r²SCAN gives the (110) facet of MoZrO4 in I4_1/amd (7.0 Å film) (remark: doubtful: two programs disagree under PBEsol) a surface energy per unit area of 1.45 J/m². HSE gives Ga at the Sn position in Sn2ScLa9 in P4/mmm (1 in 4) (remark: doubtful: it includes the strain energy of another functional's geometry) an energy of substitution of 0.95 eV. GGA-PBEsol gives Al5AgCo4 in P4/mmm (remark: without LO-TO splitting) a top zone-centre optical mode of 408 cm⁻¹. GGA-PBEsol predicts that Rh2CoFeTi8 in I4/mmm has a calculated E_gap of 0.00 eV.